Simulation summary

Hf5ZnSnSb2 (Cmcm) was studied in DFT-r2SCAN, where its formation energy equals -0.5 eV atom⁻¹.